DFT results

reaction of adsorbed Si₃H₈ with adsorbed iodine to form adsorbed SiH₃SiH₂SiH₂ and adsorbed HI on Mo/Si-terminated tetragonal MoSi₂(110) | rev-vdW-DF2 | Si–H distance in the transition state, breaking bond 2.44 Å | H–I distance in the transition state, forming bond 1.68 Å | magnitude of the imaginary frequency at the transition state in the rigid-slab approximation 101 cm-1 | net QTAIM charge on the adsorbate in the transition state -0.68 e | ZPE correction to the forward barrier -0.10 eV
aqueous acid attack by H₃O⁺ on cluster-modeled SnO₂ (Sn(OH)₂F-OSn(OH)₃) with hydrolytic Sn-O bond rupture, 3 more waters included explicitly, 1 mol dm⁻³ etchant, proceeds by hydrolysis | PBE0-D3(BJ)/SMD//B3LYP-D4 (remark: this method missed its lab check; the metal has fewer neighbors than in many solids, so may react far more easily than its film; the metal may hold too few waters; ωB97M-V's barriers on metals are below measured ones; forms with a further bridge, which can be much lower, were left out) | activation free energy at 25 °C (largest rise from the reactants or any earlier minimum) 47.5 kJ/mol | common logarithm of the transition-state theory (TST) rate per bond per second in 1 molar etchant at 25 °C 4.5
amorphous SiC:H dielectric whose H atomic fraction is 42% (represented by Si₄₀C₄₄H₆₀), reaction Si-H + CH3OH → Si-OCH3 + H2 of one molecule with one Si-H bond, at one 1.49 Å bond picked for a low transition state, with the attacked Si bonded to 1 H and 3 C, and the leaving H to 1 Si, before the molecule comes | r2SCAN+rVV10 (remark: the glass is a bond-switching model) | Bader charge on Si at the site of attack 2.72 e | q_Bader(leaving H) -0.67 e
Ir (Fm3̄m), substitutional Al solute on the Ir site at a coherent (111) twin boundary | PBEsol on r2SCAN geometries (remark: not checked against measurements; the reference site may not be converged) | segregation energy on the site near the fault that is lowest in r2SCAN but not in this method, negative if bound -0.114 eV
an O vacancy with added 2 F near the interface of monoclinic HfO2(001) on amorphous SiO2, 0.6 Å into the amorphous SiO2 from interface 1 | DFT-r2SCAN (remark: one site in one model; involves a charge at which the stack's own anions bond to each other; the same calculation in HSE06 missed its lab check) | trap level Et(+2/0) above EV of monoclinic HfO₂ 0.22 eV
amorphous phase of WO₃, one Ar atom, lowest-energy site in one cell, centered 3.2 Å from the nearest atom of the pristine glass, shortest contact Ar–O 3.26 Å | rev-vdW-DF2 on r2SCAN+rVV10 geometries (remark: not checked against measurements; a learned potential made the glass; bonds of the glass change; its cells are open ones, with large voids; counted from a lower form of the glass) | insertion energy (from the gas phase, negative when bound) -0.21 eV
amorphous In-Zn-O with In:Zn = 1:2, O atom (bonded to 3 In and 1 Zn at 1.99 to 2.43 Å), defect-free, melt-quenched sample 7 | r2SCAN with semicore states (remark: such values missed their lab check; a learned potential made the glass) | oxygen-17 quadrupolar coupling C_Q 3.05 MHz
bare tetragonal SrTiO3(001), SrO-ended, ordered monolayer of the thiol C8H18S (R-SH → RS* + H*, R = octyl, H* on a surface anion), 3.3 molecules per nm², 1 per cell | rev-vdW-DF2 (remark: this kind of calculation missed its lab check; such tilts were far too large) | off-normal tilt of the molecular chains 54 degrees
InGaZnO₄ quenched into the amorphous state at 3 K ps⁻¹, O atom (neighbours Ga at 1.86 Å (which has 4 O), Ga at 1.89 Å (4 O), In at 2.17 Å (4 O); 2.4 Å from the defect) at an O vacancy (charge 0; the missing O was bonded to 2 In and 1 Ga; nearest metals In at 1.4 Å, In at 2.3 Å, Ga at 2.4 Å, In at 3.1 Å and Zn at 3.2 Å), 1 eV broadening, energies calibrated against the measured ZnO peak | r2SCAN with a full core hole (remark: such values missed their lab check; a learned potential made the glass) | oxygen K-edge XAS onset (0.25 Mb cross-section threshold) 531.90 eV | intensity-weighted mean energy of the O K-edge absorption (528–548 eV) 538.71 eV | O K-edge NEXAFS peak position (1st of 3) 535.8 eV | position of the 2nd of 3 oxygen K-edge absorption peaks 538.6 eV | oxygen K-edge NEXAFS peak position (3rd peak out of 3) 546.4 eV
amorphous In-Ga-Zn oxide (In:Ga:Zn = 1:2:1), O atom (bonded to 1 In, 1 Ga and 1 Zn; to 1 In, 2 Ga and 1 Zn without the defect; 3.26 Å from the defect) at an O vacancy holding one H (charge -1; as H on metal; the missing O was bonded to 1 In, 1 Ga and 1 Zn; nearest metals Zn at 1.7 Å, Ga at 1.9 Å, In at 2.6 Å, Ga at 3.0 Å and Ga at 3.4 Å) | HSE06 on r2SCAN geometries (remark: such values missed their lab check; a learned potential made the glass; it may ionize in a larger cell; metals trap two of the electrons, and in HSE06 such forms are almost never as stable as charge +1) | oxygen-17 quadrupolar coupling C_Q 5.15 MHz
clean β-Si₃N₄ (0001) surface after reconstruction, one impact of a neutral 35 eV Ar atom, at normal incidence, lateral offsets 1.78 Å from N (0.8 Å down from the top) and 0.46 Å from Si (1.9 Å down from the top), surface at 0 K | r2SCAN molecular dynamics (remark: not checked against measurements; one trajectory, not a mean) | final number of broken substrate bonds 0.00
(100)-oriented t-Hf₀.₅Zr₀.₅O₂ (P42/nmc) between two nickel (001) electrodes shorted together, 8 cation planes thick, ordered alloy, clamped to the polar phase's lattice, pseudocubic indices, fourfold axis in the plane along the polar phase's long axis, fcc Ni strained to fit the film, abrupt single-domain model | RPBE on r2SCAN+rVV10 geometries (remark: the same calculation in HSE06 missed its lab check) | conduction band offset from the electrode Fermi level, mean of both interfaces 1.07 eV | hole barrier height averaged over both interfaces 3.30 eV